Calculated properties

According to r²SCAN and HSE06, tetragonal Gd2MoO6 (space group I-42m, No. 121) has a strongest infrared line of 800 cm-1, a strongest infrared line's intensity of 2877 km/mol, a total infrared intensity of 8238 km/mol and a highest polar longitudinal frequency of 985 cm-1.

According to r²SCAN+U and HSE06, FeIn(AsO4)2 (space group I-4m2) has a strongest infrared line of 757 cm-1, a strongest infrared line's intensity of 3325 km/mol, a total infrared intensity of 9273 km/mol and a highest polar longitudinal frequency of 951 cm-1.

At the r²SCAN level, monoclinic ZrMo2O8 (space group C2/c, No. 15) shows a strongest infrared line of 554 cm-1, a strongest infrared line's intensity of 2977 km/mol, a total infrared intensity of 12564 km/mol and a highest polar longitudinal frequency of 1024 cm-1.